niobium arsenide (I41md, No. 109), isolated 1.13 nm thick (112) slab, [11-1] transport at 300 K, asymmetrically terminated film of 10 atomic planes, Nb-terminated top side decorated with ordered F adatoms at an areal density of 3.2 nm⁻² by RPBE on rescaled r²SCAN geometries (remark: not checked against measurements; functionals differ widely on its moments) -> ballistic conductance per width (Fermi level shifted by -0.2 eV) 1.74 G₀/nm, ballistic conductance per width (Fermi level shifted by -0.1 eV) 2.50 G₀/nm, ballistic conductance per width (Fermi level shifted by +0.1 eV) 2.24 G₀/nm, ballistic conductance per width (Fermi level shifted by +0.2 eV) 2.79 G₀/nm
Mo3Si (Pm-3n), free-standing 0.18 nm thick (100) film, 1 atomic layer, both faces Mo/Si-terminated, 300 K, current along the more conductive in-plane <100> axis by RPBE on rescaled r²SCAN geometries (remark: not checked against measurements; partly reconstructed from the ideal cut; functionals differ widely on its moments; very sensitive to the Fermi level) -> ballistic conductance per width 0.515 G₀/nm, ballistic conductance per cross-sectional area 0.216 ×10¹⁵ S/m², ratio to the bulk's ballistic conductance per area 0.269, ratio to the bulk's conductivity (at the same constant relaxation time) 0.252, share of the ballistic conductance in the better-conducting spin channel 50 %
Pt (Fm-3m), free-standing 1.13 nm thick (111) film, 5 atomic layers, with 7.5 O atoms/nm² adsorbed in an ordered layer on the top face, 300 K, current along [10-1] by PBEsol + non-self-consistent spin-orbit coupling (remark: not checked against measurements) -> ballistic conductance per width (Fermi level shifted by -0.2 eV) 16.1 G₀/nm, ballistic conductance per width (Fermi level shifted by -0.1 eV) 15.8 G₀/nm, ballistic conductance per width (Fermi level shifted by +0.1 eV) 13.1 G₀/nm, ballistic conductance per width (Fermi level shifted by +0.2 eV) 12.7 G₀/nm
PdSi (Pnma), free-standing 0.56 nm thick (100) film, 8 atomic layers, both faces Si-terminated and cut 0.97 Å above the next Pd layer, 300 K, current along [001] by r2SCAN (remark: not checked against measurements) -> ballistic conductance per width 3.06 G₀/nm, ballistic conductance per cross-sectional area 0.423 ×10¹⁵ S/m², ratio to the bulk's ballistic conductance per area 0.927, ratio to the bulk's conductivity (at the same constant relaxation time) 0.392
titanium aluminide (P4/mmm, No. 123), isolated 2.95 nm thick (110) slab, indices referred to the 4-atom cell, 21 layers, both surfaces Al-terminated, 300 K, current along [001] by r2SCAN (remark: not checked against measurements; magnetic here, unlike the bulk, perhaps spuriously; functionals differ widely on its moments) -> ballistic conductance per width (Fermi level shifted by -0.2 eV) 20.2 G₀/nm, ballistic conductance per width (Fermi level shifted by -0.1 eV) 19.9 G₀/nm, ballistic conductance per width (Fermi level shifted by +0.1 eV) 24.1 G₀/nm, ballistic conductance per width (Fermi level shifted by +0.2 eV) 25.8 G₀/nm
Os2Al3 (I4/mmm), free-standing 1.32 nm thick (110) film, 6 atomic layers, 300 K, current along [1-10] by PBEsol on rescaled r²SCAN geometries (remark: not checked against measurements) -> ballistic conductance per width (Fermi level shifted by -0.2 eV) 11.6 G₀/nm, ballistic conductance per width (Fermi level shifted by -0.1 eV) 11.2 G₀/nm, ballistic conductance per width (Fermi level shifted by +0.1 eV) 7.75 G₀/nm, ballistic conductance per width (Fermi level shifted by +0.2 eV) 6.61 G₀/nm
purple plague (Fm-3m, No. 225), isolated 0.5 nm thick (100) slab, conduction along [001] at 300 K, 3 layers of atoms, each face ending in aluminum by RPBE on rescaled r²SCAN geometries (remark: not checked against measurements) -> ballistic conductance per width (Fermi level shifted by -0.2 eV) 5.40 G₀/nm, ballistic conductance per width (Fermi level shifted by -0.1 eV) 5.97 G₀/nm, ballistic conductance per width (Fermi level shifted by +0.1 eV) 6.90 G₀/nm, ballistic conductance per width (Fermi level shifted by +0.2 eV) 6.86 G₀/nm
gold (Fm-3m, No. 225), isolated 0.71 nm thick (111) slab, 3-atomic-layer slab, ordered H adsorption on the top side at a coverage of 6.8 × 10¹⁴ atoms/cm², conduction along [1-21] at 300 K by PBEsol + non-self-consistent spin-orbit coupling on rescaled r²SCAN geometries (remark: not checked against measurements) -> ballistic conductance per width 6.90 G₀/nm, ballistic conductance per cross-sectional area 0.756 ×10¹⁵ S/m², ratio to the bulk's ballistic conductance per area 0.855, ratio to the bulk's conductivity (at the same constant relaxation time) 0.621, ratio to the clean film's ballistic conductance (along the same crystal direction) 0.821
AlOs (Pm-3m, No. 221), isolated 2.33 nm thick (110) slab, at 300 K, for charge transport in the [1-10] direction in a slab of 11 atomic planes by r2SCAN (remark: not checked against measurements) -> ballistic conductance per width (Fermi level shifted by -0.2 eV) 29.5 G₀/nm, ballistic conductance per width (Fermi level shifted by -0.1 eV) 29.0 G₀/nm, ballistic conductance per width (Fermi level shifted by +0.1 eV) 28.1 G₀/nm, ballistic conductance per width (Fermi level shifted by +0.2 eV) 26.3 G₀/nm
vanadium disilicide (P6222, No. 180), isolated 1.05 nm thick (0001) slab, at 300 K, for charge transport in the [10-10] direction in a slab of 5 atomic planes by RPBE on rescaled r²SCAN geometries (remark: not checked against measurements) -> ballistic conductance per width (Fermi level shifted by -0.2 eV) 5.08 G₀/nm, ballistic conductance per width (Fermi level shifted by -0.1 eV) 4.54 G₀/nm, ballistic conductance per width (Fermi level shifted by +0.1 eV) 4.84 G₀/nm, ballistic conductance per width (Fermi level shifted by +0.2 eV) 5.07 G₀/nm
AlPt (P213, No. 198), isolated 1.22 nm thick (100) slab, 10 atomic planes, top and bottom Al/Pt-terminated and truncated 0.92 Å above the next Al/Pt plane, ordered F adatoms on the top face at a coverage of 4.2 nm⁻², 300 K, in-plane transport along the better-conducting <100> axis by PBEsol + non-self-consistent spin-orbit coupling on rescaled r²SCAN geometries (remark: not checked against measurements) -> ballistic conductance per width (Fermi level shifted by -0.2 eV) 4.88 G₀/nm, ballistic conductance per width (Fermi level shifted by -0.1 eV) 3.63 G₀/nm, ballistic conductance per width (Fermi level shifted by +0.1 eV) 4.40 G₀/nm, ballistic conductance per width (Fermi level shifted by +0.2 eV) 4.49 G₀/nm
Al3Ru2 (I4/mmm, No. 139), isolated 2.14 nm thick (001) slab, atomic layers: 15, termination: Al on Ru (both faces), unrelaxed first interlayer spacing: 1.26 Å, temperature: 300 K, current direction: [010] by RPBE on rescaled r²SCAN geometries (remark: not checked against measurements) -> ballistic conductance per width (Fermi level shifted by -0.2 eV) 15.4 G₀/nm, ballistic conductance per width (Fermi level shifted by -0.1 eV) 14.1 G₀/nm, ballistic conductance per width (Fermi level shifted by +0.1 eV) 12.5 G₀/nm, ballistic conductance per width (Fermi level shifted by +0.2 eV) 11.7 G₀/nm
tantalum nitride (Fm-3m, No. 225), isolated 1.91 nm thick (111) slab, conduction along [10-1] at 300 K, 15 layers of atoms, each face ending in tantalum by PBEsol on rescaled r²SCAN geometries (remark: not checked against measurements) -> ballistic conductance per width (Fermi level shifted by -0.2 eV) 21.8 G₀/nm, ballistic conductance per width (Fermi level shifted by -0.1 eV) 22.3 G₀/nm, ballistic conductance per width (Fermi level shifted by +0.1 eV) 24.4 G₀/nm, ballistic conductance per width (Fermi level shifted by +0.2 eV) 24.4 G₀/nm
Ir (Fm-3m), free-standing 3.95 nm thick (110) film, 29 atomic layers, 300 K, current along [1-10] by r2SCAN (remark: not checked against measurements; a lower magnetic state may have been missed) -> ballistic conductance per width 80.4 G₀/nm, ballistic conductance per cross-sectional area 1.58 ×10¹⁵ S/m², ratio to the bulk's ballistic conductance per area 0.786, ratio to the bulk's conductivity (at the same constant relaxation time) 0.644
AlCu3 (Pmmn, No. 59), isolated 0.45 nm thick (001) slab, 4 atomic planes, both surfaces mixed Al-Cu, terminating cut 0.77 Å above the next Cu plane, b longer than a, at 300 K, conduction along [010] by RPBE on rescaled r²SCAN geometries (remark: not checked against measurements) -> ballistic conductance per width (Fermi level shifted by -0.2 eV) 7.27 G₀/nm, ballistic conductance per width (Fermi level shifted by -0.1 eV) 7.54 G₀/nm, ballistic conductance per width (Fermi level shifted by +0.1 eV) 8.24 G₀/nm, ballistic conductance per width (Fermi level shifted by +0.2 eV) 7.95 G₀/nm
rhenium (P63/mmc, No. 194), isolated 1.05 nm thick (10-11) slab, 10 atomic layers thick, both Re surface layers 0.35 Å above the subsurface layer as cut, current in the [11-2-3] direction at 300 K by PBEsol + non-self-consistent spin-orbit coupling on rescaled r²SCAN geometries (remark: not checked against measurements) -> ballistic conductance per width (Fermi level shifted by -0.2 eV) 8.95 G₀/nm, ballistic conductance per width (Fermi level shifted by -0.1 eV) 7.66 G₀/nm, ballistic conductance per width (Fermi level shifted by +0.1 eV) 7.86 G₀/nm, ballistic conductance per width (Fermi level shifted by +0.2 eV) 9.25 G₀/nm
titanium disilicide (Fddd, No. 70), isolated 0.62 nm thick (010) slab, j ∥ [10-1], 300 K, a < b < c setting, 9 layers of atoms, top and bottom cleaved 0.72 Å beyond the next Ti layer to expose Si, top covered with an ordered array of 4.9 F adatoms per nm² by RPBE on rescaled r²SCAN geometries (remark: not checked against measurements) -> ballistic conductance per width 1.92 G₀/nm, ballistic conductance per cross-sectional area 0.238 ×10¹⁵ S/m², ratio to the bulk's ballistic conductance per area 0.414, ratio to the bulk's conductivity (at the same constant relaxation time) 0.169, ratio to the clean film's ballistic conductance (along the same crystal direction) 0.526
Al3Pt2 (P-3m1, No. 164), isolated 1.9 nm thick (10-10) slab, conduction along [1-210] at 300 K, 16 layers of atoms, each face ending in aluminum by PBEsol + non-self-consistent spin-orbit coupling on rescaled r²SCAN geometries (remark: not checked against measurements) -> ballistic conductance per width 9.23 G₀/nm, ballistic conductance per cross-sectional area 0.378 ×10¹⁵ S/m², ratio to the bulk's ballistic conductance per area 0.790, ratio to the bulk's conductivity (at the same constant relaxation time) 0.720
WSi2 (I4/mmm), free-standing 4.09 nm thick (110) film, 18 atomic layers, 300 K, current along [1-10] by r2SCAN (remark: not checked against measurements) -> ballistic conductance per width 10.9 G₀/nm, ballistic conductance per cross-sectional area 0.207 ×10¹⁵ S/m², ratio to the bulk's ballistic conductance per area 1.58, ratio to the bulk's conductivity (at the same constant relaxation time) 0.854
dinickel silicide (Pnma, No. 62), isolated 1.75 nm thick (001) slab, atomic layers: 30, termination: Ni on Si (both faces), unrelaxed first interlayer spacing: 0.64 Å, temperature: 300 K, current direction: [010] by r2SCAN (remark: not checked against measurements) -> ballistic conductance per width 12.5 G₀/nm, ballistic conductance per cross-sectional area 0.553 ×10¹⁵ S/m², ratio to the bulk's ballistic conductance per area 0.849, ratio to the bulk's conductivity (at the same constant relaxation time) 0.700
triniobium aluminide (Pm-3n, No. 223), isolated 0.98 nm thick (100) slab, 7-atomic-layer slab, Al/Nb termination on both surfaces, T = 300 K, transport along the higher-conductivity in-plane <100> direction by PBEsol + non-self-consistent spin-orbit coupling on rescaled r²SCAN geometries (remark: not checked against measurements; functionals differ widely on its moments) -> ballistic conductance per width 6.07 G₀/nm, ballistic conductance per cross-sectional area 0.486 ×10¹⁵ S/m², ratio to the bulk's ballistic conductance per area 0.537, ratio to the bulk's conductivity (at the same constant relaxation time) 0.370
hafnium nitride (Fm-3m, No. 225), isolated 0.45 nm thick (100) slab, at 300 K, for charge transport in the [011] direction in a slab of 2 atomic planes by PBEsol + non-self-consistent spin-orbit coupling on rescaled r²SCAN geometries (remark: not checked against measurements) -> ballistic conductance per width 7.75 G₀/nm, ballistic conductance per cross-sectional area 1.34 ×10¹⁵ S/m², ratio to the bulk's ballistic conductance per area 1.17, ratio to the bulk's conductivity (at the same constant relaxation time) 0.851
niobium phosphide (I41md, No. 109), isolated 0.67 nm thick (100) slab, 4-atomic-layer slab, ordered H adsorption on the top side at a coverage of 2.6 × 10¹⁴ atoms/cm², conduction along [001] at 300 K by r2SCAN (remark: not checked against measurements) -> ballistic conductance per width (Fermi level shifted by -0.2 eV) 1.07 G₀/nm, ballistic conductance per width (Fermi level shifted by -0.1 eV) 1.93 G₀/nm, ballistic conductance per width (Fermi level shifted by +0.1 eV) 2.66 G₀/nm, ballistic conductance per width (Fermi level shifted by +0.2 eV) 1.92 G₀/nm
Pd2Al3 (P-3m1), free-standing 0.44 nm thick (10-10) film, 4 atomic layers, both faces Al-terminated, 300 K, current along [0001] by r2SCAN (remark: not checked against measurements; very sensitive to the Fermi level) -> ballistic conductance per width 1.09 G₀/nm, ballistic conductance per cross-sectional area 0.193 ×10¹⁵ S/m², ratio to the bulk's ballistic conductance per area 0.444, ratio to the bulk's conductivity (at the same constant relaxation time) 0.217
nickel monosilicide (Pnma, No. 62), isolated 1.28 nm thick (100) slab, conduction along [010] at 300 K, slab of 20 atomic layers cleaved to leave Si 0.87 Å above the underlying Ni plane on each face, ordered array of 5.4 H adatoms per nm² on the upper face by RPBE on rescaled r²SCAN geometries (remark: not checked against measurements) -> ballistic conductance per width 6.70 G₀/nm, ballistic conductance per cross-sectional area 0.399 ×10¹⁵ S/m², ratio to the bulk's ballistic conductance per area 0.709, ratio to the bulk's conductivity (at the same constant relaxation time) 0.461, ratio to the clean film's ballistic conductance (along the same crystal direction) 0.773
Co (P63/mmc), free-standing 2.38 nm thick (0001) film, 12 atomic layers, 300 K, current along [11-20] by RPBE on rescaled PBEsol geometries (remark: not checked against measurements) -> ballistic conductance per width (Fermi level shifted by -0.2 eV) 32.9 G₀/nm, ballistic conductance per width (Fermi level shifted by -0.1 eV) 32.9 G₀/nm, ballistic conductance per width (Fermi level shifted by +0.1 eV) 35.0 G₀/nm, ballistic conductance per width (Fermi level shifted by +0.2 eV) 37.3 G₀/nm
silver (Fm-3m, No. 225), isolated 1.19 nm thick (111) slab, 5-atomic-layer slab, ordered H adsorption on the top side at a coverage of 6.9 × 10¹⁴ atoms/cm², conduction along [1-21] at 300 K by r2SCAN (remark: not checked against measurements; the adsorbed layer is unstable against desorbing as molecules) -> ballistic conductance per width (Fermi level shifted by -0.2 eV) 10.7 G₀/nm, ballistic conductance per width (Fermi level shifted by -0.1 eV) 9.80 G₀/nm, ballistic conductance per width (Fermi level shifted by +0.1 eV) 9.95 G₀/nm, ballistic conductance per width (Fermi level shifted by +0.2 eV) 10.1 G₀/nm
MoP (P-6m2), free-standing 1.13 nm thick (11-20) film, 7 atomic layers, with 5.6 O atoms/nm² adsorbed in an ordered layer on the top face, 300 K, current along [0001] by r2SCAN (remark: not checked against measurements; magnetic here, unlike the bulk, perhaps spuriously; functionals differ widely on its moments) -> ballistic conductance per width (Fermi level shifted by -0.2 eV) 6.90 G₀/nm, ballistic conductance per width (Fermi level shifted by -0.1 eV) 6.44 G₀/nm, ballistic conductance per width (Fermi level shifted by +0.1 eV) 7.33 G₀/nm, ballistic conductance per width (Fermi level shifted by +0.2 eV) 7.68 G₀/nm
tantalum carbide (Fm-3m, No. 225), isolated 2.97 nm thick (111) slab, conduction along [10-1] at 300 K, 23 layers of atoms, each face ending in tantalum by RPBE on rescaled r²SCAN geometries (remark: not checked against measurements) -> ballistic conductance per width (Fermi level shifted by -0.2 eV) 23.8 G₀/nm, ballistic conductance per width (Fermi level shifted by -0.1 eV) 23.3 G₀/nm, ballistic conductance per width (Fermi level shifted by +0.1 eV) 21.3 G₀/nm, ballistic conductance per width (Fermi level shifted by +0.2 eV) 24.3 G₀/nm
osmium (P63/mmc, No. 194), isolated 0.65 nm thick (0001) slab, 3-atomic-layer slab, ordered O adsorption on the top side at a coverage of 7.7 × 10¹⁴ atoms/cm², conduction along [1-100] at 300 K by RPBE on rescaled r²SCAN geometries (remark: not checked against measurements) -> ballistic conductance per width (Fermi level shifted by -0.2 eV) 9.53 G₀/nm, ballistic conductance per width (Fermi level shifted by -0.1 eV) 9.25 G₀/nm, ballistic conductance per width (Fermi level shifted by +0.1 eV) 9.04 G₀/nm, ballistic conductance per width (Fermi level shifted by +0.2 eV) 8.65 G₀/nm
ZrN (Fm-3m), free-standing 0.23 nm thick (100) film, 1 atomic layer, 300 K, current along [001] by r2SCAN (remark: not checked against measurements; magnetic here, unlike the bulk, perhaps spuriously; functionals differ widely on its moments; another spin state competes) -> ballistic conductance per width 2.00 G₀/nm, ballistic conductance per cross-sectional area 0.676 ×10¹⁵ S/m², ratio to the bulk's ballistic conductance per area 0.644, ratio to the bulk's conductivity (at the same constant relaxation time) 0.389, share of the ballistic conductance in the majority spin channel 77 %
TaP (I41md), free-standing 0.57 nm thick (001) film, 4 atomic layers, unlike faces with the top one Ta-terminated, with 9 H atoms/nm² adsorbed in an ordered layer on the top face, 300 K, current along the less conductive in-plane <100> axis by RPBE on rescaled r²SCAN geometries (remark: not checked against measurements; the relaxation wasn't fully converged; functionals differ widely on its moments; another spin state competes) -> ballistic conductance per width (Fermi level shifted by -0.2 eV) 3.33 G₀/nm, ballistic conductance per width (Fermi level shifted by -0.1 eV) 2.75 G₀/nm, ballistic conductance per width (Fermi level shifted by +0.1 eV) 3.26 G₀/nm, ballistic conductance per width (Fermi level shifted by +0.2 eV) 2.03 G₀/nm